Calculated properties

Formula & Case & Method & Remark & Result \\
\hline
In-Zn-O in the amorphous phase (In:Zn at. ratio 1:2) & In atom (bonded to 5 O; 3.19 Å from the defect) at interstitial H (charge -1; as H on metal; nearest metals In at 1.9 Å, Zn at 2.0 Å, In at 2.2 Å, In at 3.2 Å and In at 3.2 Å) & HSE06 on r²SCAN geometries & such values missed their lab check, which had only other elements; a learned potential made the glass; usually not the lowest form at this charge & ¹¹⁵In quadrupolar coupling constant C_Q -293 MHz \\
InGaZnO$_{4}$ (amorphous) & In atom (neighbours O at 2.12, 2.12, 2.14 and 2.16 Å; H at 1.80 Å; nearest metal Zn at 2.98 Å; 1.8 Å from the defect) at interstitial H (charge -1; as H on metal; nearest metals In at 1.8 Å, In at 2.2 Å, Zn at 2.4 Å, Ga at 3.1 Å and Ga at 3.3 Å) & HSE06 on r²SCAN geometries & such values missed their lab check, which had only other elements; a learned potential made the glass; usually not the lowest form at this charge; includes a lasting rearrangement of the glass & ¹¹⁵In quadrupolar coupling constant C_Q 345 MHz; asymmetry parameter η of the electric field gradient tensor 0.52 \\
amorphous In-Ga-Zn oxide (In:Ga:Zn = 1:1:2) & In atom (bonded to 6 O; 3.74 Å from the defect) at interstitial H (charge -1; as H on metal; nearest metals Zn at 1.6 Å, In at 1.9 Å, Ga at 2.5 Å, Ga at 3.0 Å and Ga at 3.4 Å) & r²SCAN & such values missed their lab check, which had only other elements; a learned potential made the glass; usually not the lowest form at this charge; includes a lasting rearrangement of the glass & ¹¹⁵In quadrupolar coupling constant C_Q 135 MHz; asymmetry parameter η of the electric field gradient tensor 0.48 \\
amorphous In-Ga-Zn oxide (In:Ga:Zn = 2:3:1) & In atom (with a share of the trapped electrons; neighbours O at 2.12, 2.22, 2.30 and 2.40 Å; nearest metal Ga at 2.75 Å; 1.8 Å from the defect) at an O vacancy (charge 0; the missing O was bonded to 1 In, 1 Ga and 1 Zn; nearest metals In at 1.8 Å, Ga at 2.0 Å, Zn at 2.2 Å, In at 3.3 Å and In at 3.5 Å) & r²SCAN & such values missed their lab check, which had only other elements; a learned potential made the glass; includes a lasting rearrangement of the glass & ¹¹⁵In quadrupolar coupling constant C_Q -342 MHz; asymmetry parameter η of the electric field gradient tensor 0.35 \\
a-InGaZnO (In:Ga:Zn = 3:2:1) & In atom (neighbours O at 2.08, 2.11, 2.13, 2.31 and 2.41 Å; H at 1.94 Å; nearest metal In at 3.12 Å; 1.94 Å from the defect) at an O vacancy holding two H (charge +2; as one H on metal and a hydroxyl; the missing O was bonded to 3 In and 1 Ga; nearest metals In at 2.1 Å, In at 2.2 Å, Ga at 2.4 Å, In at 2.4 Å and Ga at 3.7 Å) & LAK on r²SCAN geometries & such values missed their lab check, which had only other elements; a learned potential made the glass & ¹¹⁵In quadrupolar coupling constant C_Q 335 MHz; asymmetry parameter η of the electric field gradient tensor 0.34 \\
In-Zn-O in the amorphous phase (In:Zn at. ratio 1:1) & In atom (bonded to 6 O; 3.56 Å from the defect) at an O vacancy (charge +2; the missing O was bonded to 2 In and 2 Zn; nearest metals Zn at 2.1 Å, In at 2.3 Å, Zn at 2.5 Å, In at 3.0 Å and In at 3.6 Å) & LAK on r²SCAN geometries & such values missed their lab check, which had only other elements; a learned potential made the glass; includes a lasting rearrangement of the glass & ¹¹⁵In quadrupolar coupling constant C_Q 187 MHz \\
In-Zn-O in the amorphous phase (In:Zn at. ratio 2:1) & In atom (bonded to 5 O and 1 H; to 6 O without the defect; 2.27 Å from the defect) at an O vacancy holding one H (charge +1; as H on metal; the missing O was bonded to 4 In; nearest metals In at 1.9 Å, In at 2.4 Å, In at 2.4 Å, In at 2.8 Å and Zn at 3.5 Å) & r²SCAN & such values missed their lab check, which had only other elements; a learned potential made the glass & ¹¹⁵In quadrupolar coupling constant C_Q 266 MHz; asymmetry parameter η of the electric field gradient tensor 0.54 \\
In-Ga-O in the amorphous phase (In:Ga at. ratio 3:1) & In atom (bonded to 6 O; to 5 O without the defect; 2.76 Å from the defect) at interstitial H (charge -1; as a hydroxyl; nearest metals In at 2.5 Å, In at 2.5 Å, In at 2.8 Å, In at 3.0 Å and In at 3.3 Å) & LAK on r²SCAN geometries & such values missed their lab check, which had only other elements; a learned potential made the glass; it may ionize in a larger cell; metals trap two of the electrons, and in HSE06 such forms are almost never as stable as charge +1; includes a lasting rearrangement of the glass & ¹¹⁵In quadrupolar coupling constant C_Q -117 MHz \\